First-principles data

Calculations on BeB2 (space group F-43m) with r2SCAN meta-GGA yield an average volume per atom of 6.7 Å³/atom. With r2SCAN meta-GGA, we obtain for YCu3Ge2 (space group I4/mmm) an average volume per atom of 15.8 Å³/atom. With r²SCAN+U, we obtain for Nd2Cu2O5 (space group Pbam) an average volume per atom of 12.0 Å³/atom. Calculations on indium antimonate (InSbO4) (space group P2/c) (spin-restricted) with r2SCAN meta-GGA yield an average volume per atom of 12.1 Å³/atom.